Simulation summary

trigonal RuZr2 in P-3m1, on the lattice of Ta2Ru by HSE12 -> calculated bandgap 0.0 eV